With transition-state theory on optB88-vdW//r²SCAN+rVV10, we obtain for the reaction C2H3O* + H2 → C2H4O + H* at a full inhibitor layer of acetic acid (bound by AcOH → C2H3O* + O* + ½ H2; 3.9 per nm²) on Mo (110), bare (1.54 nm² cell, gas at 10 Pa) (remark: r2SCAN+rVV10 missed its lab check on layers' densities and losses) an Arrhenius E$_a$ of the reaction from the adsorbed state at 250 °C of 0.45 eV, a log k (base 10, k in s⁻¹) for the surface reaction from the adsorbed state at 250 °C of 5.0, a log10(k$_{rev}$/s⁻¹) at 250 °C of 7.8, an Arrhenius activation energy of the gaseous product's desorption step, 250 °C of 1.17 eV, a base-10 logarithm of the product desorption rate constant in s⁻¹ at 250 °C of 7.5 and a log10 of the reaction probability at 250 °C of -7.8.